single Rh adatom at an Al-substituted B-type step of Rh(111), with every second edge atom replaced by Al
functional: r2SCAN+rVV10
remark: this method missed its lab check on metal adatoms; the adatom is metastable, as it's lower once it enters or rearranges the surface; the slab's magnetism may be an artefact; the added element's arrangement is assumed
E$_{ads}$(step foot) relative to the gas-phase atom (negative = exothermic): -5.103 eV

Ru(0001) B step with a triangular microfacet, Sn at every third edge position and a single Ru adatom at it
functional: r2SCAN+rVV10
remark: this method missed its lab check on metal adatoms; the program warned about an electronic state; functionals disagree on its spin; the slab's magnetism may be an artefact; the added element's arrangement is assumed
E$_{ads}$(step foot) relative to the gas-phase atom (negative = exothermic): -5.791 eV

a single Ir adatom at a B step (with a triangular microfacet), with Ge in every second site of its edge, of Ir(111)
functional: r2SCAN+rVV10
remark: this method missed its lab check on metal adatoms; the adatom is metastable, as it's lower once it enters or rearranges the surface; the added element's arrangement is assumed
E$_{ads}$(step foot) relative to the gas-phase atom (negative = exothermic): -6.493 eV

isolated Cu adatom at an Bi-alloyed A-type step edge on Cu(111) (Bi in alternate edge sites)
functional: PBEsol
remark: the same calculation in r2SCAN+rVV10 missed its lab check on metal adatoms; the adatom is metastable, as it's lower once it enters or rearranges the surface; the added element's arrangement is assumed
E$_{ads}$(step foot) relative to the gas-phase atom (negative = exothermic): -3.568 eV

a single Al adatom at an A step (with a square microfacet), with Ge in every second site of its edge, of Al(111)
functional: PBEsol
remark: the same calculation in r2SCAN+rVV10 missed its lab check on metal adatoms; the adatom is metastable, as it's lower once it enters or rearranges the surface; the added element's arrangement is assumed
E$_{ads}$(step foot) relative to the gas-phase atom (negative = exothermic): -3.526 eV

lone Pt adatom at an A-type step edge on the Pt(111) surface
functional: PBEsol
remark: the same calculation in r2SCAN+rVV10 missed its lab check on metal adatoms
E$_{ads}$(step foot) relative to the gas-phase atom (negative = exothermic): -6.033 eV

Rh adatom at a close-packed Mo(110) step
functional: RPBE
remark: the same calculation in r2SCAN+rVV10 missed its lab check on metal adatoms
E$_{ads}$(step foot) relative to the gas-phase atom (negative = exothermic): -5.621 eV

single Ru adatom at a close-packed step of fcc Co(100)
functional: RPBE
remark: the same calculation in r2SCAN+rVV10 missed its lab check on metal adatoms; the adatom is metastable, as it's lower once it enters or rearranges the surface
E$_{ads}$(step foot) relative to the gas-phase atom (negative = exothermic): -4.998 eV

isolated nickel adatom at a B step on Ni(111)
functional: r2SCAN+rVV10
remark: this method missed its lab check on metal adatoms
E$_{ads}$(step foot) relative to the gas-phase atom (negative = exothermic): -4.336 eV

lone Ru adatom at a square-microfaceted A step on Ag(111)
functional: PBEsol
remark: the same calculation in r2SCAN+rVV10 missed its lab check on metal adatoms; the adatom is metastable, as it's lower once it enters or rearranges the surface
E$_{ads}$(step foot) relative to the gas-phase atom (negative = exothermic): -4.151 eV

Mo adatom at a close-packed Ta(110) step
functional: RPBE
remark: the same calculation in r2SCAN+rVV10 missed its lab check on metal adatoms
E$_{ads}$(step foot) relative to the gas-phase atom (negative = exothermic): -5.506 eV